DFT results

HSE06 run on Cd2In2Se5 in R3m finished: calculated minimum direct band gap = 0.55 eV
PBE0 run on triclinic Al7CaLu7O24Pb in P1, triclinic finished: net spin moment = 0.00 Bohr magnetons per atom
RPA, on RPBE's structures run on cubic C4TaTi3 (100) in Pm-3m, cubic, sites: 1 finished: H adsorption energy (RPA) = -0.25 eV
r2SCAN run on cubic Hg2Nb2O7 in Fd-3m, cubic finished: volume = 13.1 Å³/atom
r2SCAN+rVV10 run on Ga5AlO9 in P-3, (11-22) surface finished: E_surf = 1.86 J/m²
r2SCAN+rVV10 run on Be3Se2S in Cmc21, (100) surface finished: ionization potential = 6.51 eV
r2SCAN run on monoclinic Co3GaNi2 (401) in C2/m, monoclinic finished: electron work function = 4.85 eV
r2SCAN+U run on hexagonal La2O6W in P-62c, hexagonal finished: mass per unit volume = 6.96 g/cm^3, formation energy ΔE_cp relative to the most competing phases = 13 meV atom⁻¹
RPBE run on tetragonal Pd2Si2Sr (103) in I4/mmm, tetragonal finished: DFT-RPBE adsorption energy E_ads of H = -0.12 eV, ΔE_CO* (RPBE) = -0.52 eV, energy of adsorption of H minus that of CO using the Hammer–Hansen–Nørskov revised PBE (RPBE) functional = 0.39 eV
r2SCAN run on monoclinic HN5Th4 in P2/m, monoclinic finished: mass per unit volume = 10.11 g/cm^3, formation energy ΔE_cp relative to the most competing phases = 20 meV atom⁻¹, atomization energy per atom = 6.71 eV atom⁻¹
r2SCAN run on monoclinic Mg2N9Zr6 in C2/m, monoclinic finished: volume = 12.4 Å³/atom
r2SCAN run on rhombohedral In3O6Sb in R-3, rhombohedral finished: bulk modulus B = 37 GPa